Calculated properties

## Rb5TaTl2As4 [Pnma]
a photodiode's simulation (drift-diffusion, with HSE06's gap and AMSET on r²SCAN's bands) results
bandwidth-efficiency product: 0.00 GHz
QE (λ = 630 nm): 0.00 %